Computed values

| Formula | System | Method | Remark | Result |
|---|---|---|---|---|
| B in place of one Zr atom 4.6 Å below the Si-terminated ZrSi2(021) surface | axes c < a < b, B relaxes off the site | RPBE on rescaled rev-vdW-DF2 geometries | the same calculation in rev-vdW-DF2 missed its lab check on pure metals; a host atom moved far off its site; metastable, as the impurity lies lower away from the site | substitution energy (B taken from gaseous BH3 minus 3/2 H2, Zr returned to solid Zr) 4.53 eV |
| Si-doped Ru(0001) (one substitutional dopant, site 2.1 Å below the surface) | - | BEEF-vdW on rescaled rev-vdW-DF2 geometries | the same calculation in rev-vdW-DF2 missed its lab check on pure metals | substitution energy (Si taken from solid Si, Ru returned to solid Ru) -0.68 eV; segregation energy (from the like site 4.2 Å deep, negative if this site is favored) -0.32 eV |
| one H atom filling a single Ni vacancy 0.5 Å beneath the Ni/Si-terminated (111) facet of NiSi | axes b < a < c, H sits at the side of the vacancy, whose formation is included | r2SCAN+rVV10 on rescaled rev-vdW-DF2 geometries | the same calculation in rev-vdW-DF2 missed its lab check on pure metals; metastable, as the impurity lies lower away from the site | substitution energy (H taken from gaseous ½ H2, Ni returned to ferromagnetic solid Ni) 1.39 eV; segregation energy (from the like site 4.0 Å deep, negative if this site is favored) -1.12 eV |
| I-substituted TaSi2(10-12) (Si-terminated, one Si → I, site depth 0.4 Å) | I moves off-site on relaxation | rev-vdW-DF2 | this method missed its lab check on pure metals | substitution energy (I taken from gaseous HI minus ½ H2, Si returned to solid Si) -1.33 eV; segregation energy (from the like site 4.2 Å deep, negative if this site is favored) -4.86 eV |
| W in place of one Ti atom 4.6 Å below the Si/Ti-terminated C54-TiSi2(131) surface | axes a < b < c | RPBE on rescaled rev-vdW-DF2 geometries | the same calculation in rev-vdW-DF2 missed its lab check on pure metals | substitution energy (W taken from solid W, Ti returned to solid Ti) 0.54 eV |
| substitutional Al at the Pt site 1.0 Å below the Si-terminated PtSi(011) surface | c > a > b cell setting, Al does not stay on the site when relaxed | BEEF-vdW on rescaled rev-vdW-DF2 geometries | the same calculation in rev-vdW-DF2 missed its lab check on pure metals | substitution energy (Al taken from solid Al, Pt returned to solid Pt) 1.34 eV; segregation energy (from the like site 4.0 Å deep, negative if this site is favored) -0.41 eV |
| Ru substituted at the Ta position in non-crystalline TaN | site-averaged | DFT (r2SCAN) | not checked against measurements; a learned potential made the glass | substitution energy (against bulk Ru and bulk Ta) 2.38 eV |
| P-doped Ir(111) (one substitutional dopant, site 2.2 Å below the surface) | - | rev-vdW-DF2 | this method missed its lab check on pure metals | substitution energy (P taken from gaseous PH3 minus 3/2 H2, Ir returned to solid Ir) 0.53 eV; segregation energy (from the like site 4.4 Å deep, negative if this site is favored) -0.51 eV |
| N in place of one Ru atom in the top plane of the Al/Ru-terminated RuAl(110) surface | N relaxes off the site | rev-vdW-DF2 | this method missed its lab check on pure metals | substitution energy (N taken from gaseous NH3 minus 3/2 H2, Ru returned to solid Ru) 0.86 eV; segregation energy (from the like site 4.2 Å deep, negative if this site is favored) -1.74 eV |
| Zn in place of one Si atom in the top plane of the Si-terminated MnP-type RhSi(011) surface | axes b < a < c | r2SCAN+rVV10 on rescaled rev-vdW-DF2 geometries | the same calculation in rev-vdW-DF2 missed its lab check on pure metals | substitution energy (Zn taken from solid Zn, Si returned to solid Si) 0.87 eV; segregation energy (from the like site 4.2 Å deep, negative if this site is favored) -0.69 eV |
| Cu in place of one Rh atom 1.2 Å below the Rh(110) surface | - | rev-vdW-DF2 | this method missed its lab check on pure metals | substitution energy (Cu taken from solid Cu, Rh returned to solid Rh) 0.21 eV; segregation energy (from the like site 5.2 Å deep, negative if this site is favored) -0.10 eV |
| C in place of one Mo atom 5.2 Å below the Mo(111) surface | C relaxes off the site | BEEF-vdW on rescaled rev-vdW-DF2 geometries | the same calculation in rev-vdW-DF2 missed its lab check on pure metals | substitution energy (C taken from gaseous CH4 minus 2 H2, Mo returned to solid Mo) 4.01 eV |